Calculations on Ca6NiPd2In3 (Cmmm) with DFT-LDA (remark: doubtful: it includes the strain energy of another functional's geometry) yield an energy of mixing from Ca2PdIn and Ca2NiIn in the P4/mmm structure of 2.364 meV/atom.